Q: What does LDA give for K2Ba3Sr2Ca [R3m] (remark: doubtful: it includes the strain energy of another functional's geometry)?
A: The heat of formation is 0.2 eV atom⁻¹.

Q: What does GGA-PBEsol give for the (11-20) surface of Ni2AsBi [P-6m2] (3.8 Å film)?
A: The surface energy γ is 0.6 J/m2.